Simulation summary

Within r²SCAN-D4//ωB97X-D3(BJ), the product complex of the gas-phase abstraction AlH(CH3)2 + NH2 → AlH(CH2)(CH3) + NH3 (doublet) (remark: not checked against measurements) is found to have a H − H(separated reactants) at 298 K of -138.2 kJ mol⁻¹.
Within PW6B95-D3(BJ)//ωB97X-D3(BJ), an intermediate in the gas-phase ligand-exchange reaction HfF₄ + Al(C₂H₅)₃ → Hf(C₂H₅)F₃ + Al(C₂H₅)₂F (spin multiplicity 1, containing both the breaking and the forming bonds) (remark: not checked against measurements) is found to have a H − H(separated reactants) at 298 K of -112.0 kJ mol⁻¹.
the pre-reactive complex for the oxidative addition reaction Mo(CO)₅ + HCl → MoHCl(CO)₅ in the gas phase (multiplicity = 1) was studied in r²SCAN-D4//ωB97X-D3(BJ) (remark: not checked against measurements), where its H − H(separated reactants) at 298 K equals -54.3 kJ mol⁻¹.
the reactant complex of the gas-phase reaction MoOF4 + Si(OH)(CH3)(OSiH3)2 → Mo(OSi(CH3)(OSiH3)2)(OH)F4 (singlet; second reactant: a molecular model of a silanol beside a methyl; surface modeled: a low-k organosilicate) was studied in PW6B95-D3(BJ)//ωB97X-D3(BJ) (remark: not checked against measurements), where its H − H(separated reactants) at 298 K equals -77.6 kJ mol⁻¹.